formula  functional  E_inv (G0W0, negative for inverted bands) [eV]  energy margin of the topological classification (G0W0) [eV]
chalcopyrite ZnSnAs2  G₀W₀@HSE06 with spin-orbit coupling  0.78  0.78